{"formula": "am-InGaZnO₄", "case": "O atom (bonded to 4 Zn; 2.17 Å from the defect) at interstitial H (charge -1; as a hydroxyl; nearest metals Zn at 2.3 Å, In at 2.4 Å, Zn at 2.4 Å, Zn at 2.5 Å and Zn at 2.8 Å)", "xc": "LAK on r²SCAN geometries", "remark": "such values missed their lab check; a learned potential made the glass; it may ionize in a larger cell; metals trap two of the electrons, and in HSE06 such forms are almost never as stable as charge +1; includes a lasting rearrangement of the glass", "¹⁷O quadrupolar coupling constant C_Q [MHz]": 1.62}
{"formula": "fluorinated α-Al2O3(0001), with 10.2 F per nm²", "case": "reaction Al(NH3)2* + 3 F* → Al vacancy + AlF3(NH3)2(g) at a top Al atom (originally bonded to 3 F and 3 O), in a rebuilt form of the surface, 1.37 nm² cell", "xc": "r²SCAN+rVV10", "remark": "not checked against measurements; a state may be metastable; the starting site has a lower form; the surface has many rebuilt forms, and lower ones may exist", "desorption energy of the volatile etch product [eV]": 5.21}